| compound | method | remark | result |
|---|---|---|---|
| non-crystalline O8Si92 (mass density 2.261 g cm⁻³) | r2SCAN+rVV10 | a learned potential made the glass | average Born dynamical charge of oxygen -2.89 e; average Born dynamical charge of silicon 0.25 e |
| non-crystalline Si0.79Zr0.16Al0.05OxNy (N/(N+O) = 0.46) | r2SCAN+rVV10 | a learned potential made the glass | average Born dynamical charge of aluminum 2.80 e; average Born dynamical charge of nitrogen -2.35 e; average Born dynamical charge of oxygen -1.98 e; average Born dynamical charge of silicon 3.31 e; average Born dynamical charge of zirconium 4.44 e |
| non-crystalline Hf0.6Zr0.28Ti0.12O2 | r2SCAN+rVV10 | a learned potential made the glass | average Born dynamical charge of hafnium 5.09 e; average Born dynamical charge of oxygen -2.52 e; average Born dynamical charge of titanium 4.67 e; average Born dynamical charge of zirconium 5.14 e |
| non-crystalline As25Se30Si45 | r2SCAN+rVV10 | a learned potential made the glass | average Born dynamical charge of arsenic -0.65 e; average Born dynamical charge of selenium -1.45 e; average Born dynamical charge of silicon 1.32 e |
| non-crystalline Al0.64Y0.36O1.5 | r2SCAN+rVV10 | a learned potential made the glass | average Born dynamical charge of aluminum 2.73 e; average Born dynamical charge of oxygen -2.03 e; average Born dynamical charge of yttrium 3.62 e |
| non-crystalline Si0.65B0.29Y0.06OxNy (N/(N+O) = 0.38) | r2SCAN+rVV10 | a learned potential made the glass | average Born dynamical charge of boron 2.08 e; average Born dynamical charge of nitrogen -2.11 e; average Born dynamical charge of oxygen -1.79 e; average Born dynamical charge of silicon 3.25 e; average Born dynamical charge of yttrium 3.58 e |
| amorphous Sn7Se93 | r2SCAN+rVV10 | a learned potential made the glass | average Born dynamical charge of selenium -0.22 e; average Born dynamical charge of tin 2.89 e |
| amorphous Ge18Se29Te27S26 | r2SCAN+rVV10 | a learned potential made the glass | average Born dynamical charge of germanium 2.66 e; average Born dynamical charge of sulfur -1.45 e; average Born dynamical charge of selenium -0.87 e; average Born dynamical charge of tellurium 0.57 e |
| amorphous Si58Mg34Ca8 oxynitride with 24% N | r2SCAN+rVV10 | a learned potential made the glass | average Born dynamical charge of calcium 2.38 e; average Born dynamical charge of magnesium 2.04 e; average Born dynamical charge of nitrogen -2.13 e; average Born dynamical charge of oxygen -1.80 e; average Born dynamical charge of silicon 3.05 e |
| non-crystalline In0.79Mg0.21O1.395 | r2SCAN+rVV10 | a learned potential made the glass | average Born dynamical charge of indium 3.22 e; average Born dynamical charge of magnesium 2.04 e; average Born dynamical charge of oxygen -2.13 e |
| non-crystalline In0.38Sn0.34W0.18Si0.1O1.99 | r2SCAN+rVV10 | a learned potential made the glass | average Born dynamical charge of indium 3.47 e; average Born dynamical charge of oxygen -2.02 e; average Born dynamical charge of silicon 3.46 e; average Born dynamical charge of tin 4.11 e; average Born dynamical charge of tungsten 5.26 e |
| non-crystalline Nb0.62Bi0.38O2.12 | r2SCAN+rVV10 | a learned potential made the glass | average Born dynamical charge of bismuth 4.61 e; average Born dynamical charge of niobium 6.04 e; average Born dynamical charge of oxygen -2.59 e |
| non-crystalline Al0.65Ti0.19Sr0.16O1.515 | r2SCAN+rVV10 | a learned potential made the glass | average Born dynamical charge of aluminum 2.79 e; average Born dynamical charge of oxygen -1.98 e; average Born dynamical charge of strontium 2.53 e; average Born dynamical charge of titanium 4.10 e |
| amorphous Ta35Ti7Te58 oxide | r2SCAN+rVV10 | a learned potential made the glass | average Born dynamical charge of oxygen -2.36 e; average Born dynamical charge of tantalum 6.43 e; average Born dynamical charge of tellurium 4.37 e; average Born dynamical charge of titanium 5.20 e |
| amorphous Si76Al24 oxynitride with 5% N | r2SCAN+rVV10 | a learned potential made the glass | average Born dynamical charge of aluminum 2.65 e; average Born dynamical charge of nitrogen -1.94 e; average Born dynamical charge of oxygen -1.65 e; average Born dynamical charge of silicon 3.17 e |
| non-crystalline Si0.51Al0.49OxNy (N/(N+O) = 0.31) | r2SCAN+rVV10 | a learned potential made the glass | average Born dynamical charge of aluminum 2.77 e; average Born dynamical charge of nitrogen -2.17 e; average Born dynamical charge of oxygen -1.88 e; average Born dynamical charge of silicon 3.20 e |
| non-crystalline Al0.39Hf0.37Zr0.24O1.805 | r2SCAN+rVV10 | a learned potential made the glass | average Born dynamical charge of aluminum 3.02 e; average Born dynamical charge of hafnium 4.88 e; average Born dynamical charge of oxygen -2.31 e; average Born dynamical charge of zirconium 4.93 e |
| non-crystalline Si0.69Al0.17Ca0.14OxNy (N/(N+O) = 0.25) | r2SCAN+rVV10 | a learned potential made the glass | average Born dynamical charge of aluminum 2.71 e; average Born dynamical charge of calcium 2.38 e; average Born dynamical charge of nitrogen -2.12 e; average Born dynamical charge of oxygen -1.79 e; average Born dynamical charge of silicon 3.14 e |
| non-crystalline Si0.64Al0.27Ti0.09O1.865 | r2SCAN+rVV10 | a learned potential made the glass | average Born dynamical charge of aluminum 2.68 e; average Born dynamical charge of oxygen -1.67 e; average Born dynamical charge of silicon 3.22 e; average Born dynamical charge of titanium 3.65 e |
| non-crystalline Si0.92Sr0.08O1.92 | r2SCAN+rVV10 | a learned potential made the glass | average Born dynamical charge of oxygen -1.63 e; average Born dynamical charge of silicon 3.19 e; average Born dynamical charge of strontium 2.36 e |
| amorphous Ge30Te38Se32 | r2SCAN+rVV10 | a learned potential made the glass | average Born dynamical charge of germanium 2.27 e; average Born dynamical charge of selenium -1.54 e; average Born dynamical charge of tellurium -0.48 e |
| non-crystalline Hf0.46Al0.29Ta0.25O1.98 | r2SCAN+rVV10 | a learned potential made the glass | average Born dynamical charge of aluminum 3.07 e; average Born dynamical charge of hafnium 4.92 e; average Born dynamical charge of oxygen -2.31 e; average Born dynamical charge of tantalum 5.65 e |
| amorphous Zn54Ga46 oxide | r2SCAN+rVV10 | a learned potential made the glass | average Born dynamical charge of gallium 2.86 e; average Born dynamical charge of oxygen -1.98 e; average Born dynamical charge of zinc 2.08 e |
| non-crystalline Hf0.55Zr0.26Ti0.19O2 | r2SCAN+rVV10 | a learned potential made the glass | average Born dynamical charge of hafnium 5.13 e; average Born dynamical charge of oxygen -2.54 e; average Born dynamical charge of titanium 4.85 e; average Born dynamical charge of zirconium 5.17 e |